First-principles data

FePd$_2$Cu (P4/mmm) by r²SCAN → density of states within about 0.4 eV of the Fermi energy 0.578 states/eV per atom, spin polarisation in the vicinity of the Fermi level -56.26 %, largest single-site spin moment (m$_{max}$) 3.366 μ_B
Mo$_2$CrRuN$_4$ (P$\bar{3}$m1) by HSE → calculated electronic band gap 0.00 eV
Zr$_{12}$In$_3$Ga (P4/mmm), neutral vacant indium site (site 2 of 2), 32 atoms per supercell, pure elements as reference by DFT-LDA (remark: doubtful: it includes the strain energy of another functional's geometry) → formation energy 4.00 eV
MgCd$_4$S$_5$ (I$\bar{4}$m2), neutral vacant sulfur site (site 2 of 3), 30 atoms/cell by GGA-PBEsol → average outward displacement of the defect's nearest neighbors -0.453 angstrom, largest atomic shift in the host crystal 0.456 angstrom
TaNbC$_2$ (P$\bar{6}$m2), neutral native carbon interstitial, 32 atoms/cell by r²SCAN → largest atomic shift in the host crystal 0.237 angstrom
Ni$_{12}$CrGe$_5$ (C2/m), closely spaced impurity pair by r²SCAN → density of states within about 0.4 eV of the Fermi energy 0.650 states/eV per atom, spin polarisation in the vicinity of the Fermi level 11.08 %, net spin magnetization integrated over the cell 8.483 μ_B, largest single-site spin moment (m$_{max}$) 2.982 μ_B, E$_{int}$ of the pair (< 0 for attraction) -0.031 eV
IrCo (10$\bar{1}$0) surface (P$\bar{3}$m1), 4.6 Å thick film by HISS (remark: doubtful) → work function 5.17 eV
V$_2$Pd$_3$Au$_3$ (Fmmm) by GGA-PBEsol → atomic volume 15.3 Å³ per atom